Simulation summary

crystal	system	method	remark	result
reaction Ir(CH2CHCHCH2)(Cp)* → Ir(Cp)* + CH2CHCHCH2* on Ir(111)	-	r²SCAN+rVV10//rev-vdW-DF2	the same calculation in rev-vdW-DF2 missed its lab check; only an estimate, as no saddle converged	activation energy from the adsorbed reactant 0.45 eV; transition-state level on the energy profile, with the gas-phase reactant as zero -0.89 eV
dissociation of WO(N(CH₃)₂)* into W(N(CH₃)₂)* and O* on the W(110) surface	-	optB88-vdW//rev-vdW-DF2	the same calculation in rev-vdW-DF2 missed its lab check	activation energy from the adsorbed reactant 1.20 eV
surface reaction PO(ads) → O(ads) + P(ads) on Rh(111)	-	rev-vdW-DF2	this method missed its lab check	activation energy from the adsorbed reactant 1.33 eV
loss of one F atom from adsorbed PF₂ to the Ru(0001) surface, leaving PF* and F*	-	rev-vdW-DF2	this method missed its lab check	activation energy from the adsorbed reactant 0.62 eV
the reaction MoO2Br2* → MoOBr2* + O* on Si-terminated tetragonal MoSi2(112)	-	optB88-vdW//rev-vdW-DF2	the same calculation in rev-vdW-DF2 missed its lab check	activation energy from the adsorbed reactant 0.36 eV; transition-state level on the energy profile, with the gas-phase reactant as zero -2.74 eV
loss of one H atom from adsorbed CH₃NC to the Mo(111) surface, leaving CH₂NC* and H*	-	rev-vdW-DF2	this method missed its lab check	activation energy from the adsorbed reactant 0.69 eV
Al(CH₃)₂ClF(ads) → Al(CH₃)₂Cl(ads) + F(ads) on Al-terminated Al₃Ta(110)	-	optB88-vdW//rev-vdW-DF2	the same calculation in rev-vdW-DF2 missed its lab check; the barrier may be too low, as DFT didn't follow the whole path	activation energy from the adsorbed reactant 1.08 eV
reaction RhCp(CO)2* → Rh(CO)2* + (Cp)* on Si-terminated MnP-type RhSi(011) (axes b < a < c)	-	optB88-vdW//rev-vdW-DF2	the same calculation in rev-vdW-DF2 missed its lab check; the saddle is mainly another motion than the bond's breaking	activation energy from the adsorbed reactant 0.35 eV; transition-state level on the energy profile, with the gas-phase reactant as zero -1.67 eV
elementary step *CH₃NCCH₂ → *CH₃NCCH + *H over Sc/Si-terminated ScSi(010) (lattice parameters ordered c < a < b)	-	optB88-vdW//rev-vdW-DF2	the same calculation in rev-vdW-DF2 missed its lab check	activation energy from the adsorbed reactant 0.82 eV; transition-state level on the energy profile, with the gas-phase reactant as zero -1.99 eV
the reaction AlH3* → AlH2* + H* on Al-terminated θ-CuAl2(001)	-	optB88-vdW//rev-vdW-DF2	the same calculation in rev-vdW-DF2 missed its lab check; the saddle is mainly another motion than the bond's breaking	activation energy from the adsorbed reactant 0.48 eV; transition-state level on the energy profile, with the gas-phase reactant as zero -1.44 eV
the reaction CH3CCHCCH2* → CH2CCHCCH2* + H* on Al-terminated RuAl(100)	-	r²SCAN+rVV10//rev-vdW-DF2	the same calculation in rev-vdW-DF2 missed its lab check	activation energy from the adsorbed reactant 1.55 eV
bond scission of adsorbed SiCl₂SiCl₃ that gives SiCl₃* and SiCl₂* on the Si-terminated (101̄2) surface of NbSi₂	-	optB88-vdW//rev-vdW-DF2	the same calculation in rev-vdW-DF2 missed its lab check; the saddle has no imaginary mode on a rigid slab	activation energy from the adsorbed reactant 0.53 eV
reaction Ru(chd)(CO)3* → Ru(cyclo[CH2CHCHCHCHCH])(CO)3* + H* on Ru/Si-terminated CsCl-type RuSi(110)	chd: 1,3-cyclohexadiene	r²SCAN+rVV10//rev-vdW-DF2	the same calculation in rev-vdW-DF2 missed its lab check; the barrier may be too low, as DFT didn't follow the whole path	activation energy from the adsorbed reactant 0.94 eV; transition-state level on the energy profile, with the gas-phase reactant as zero 0.19 eV
bond scission of adsorbed Ti(C₆H₆)₂ that gives Ti(C₆H₆)* and C₆H₆* on the Al-terminated (110) surface of Al₃Ti	-	rev-vdW-DF2	this method missed its lab check; DFT didn't follow the whole path	activation energy from the adsorbed reactant 0.93 eV; transition-state level on the energy profile, with the gas-phase reactant as zero 0.14 eV
CH₃CH(CH₃)NCH(ads) → CH₃C(CH₃)NCH(ads) + H(ads) on Si-terminated CoSi₂(111)	-	rev-vdW-DF2	this method missed its lab check	activation energy from the adsorbed reactant 1.07 eV
the reaction Al(CH3)3F* → Al(CH3)3* + F* on Al/Ir-terminated IrAl(110)	-	optB88-vdW//rev-vdW-DF2	the same calculation in rev-vdW-DF2 missed its lab check	activation energy from the adsorbed reactant 1.79 eV